First-principles data

Within PET-OMat-S+D3(BJ) (machine-learned potential), the rhombohedral CdInPS (11-20) surface (R3m, no. 160) (8.3 Å film) is found to have an E<sub>surf</sub> of 0.7 J/m².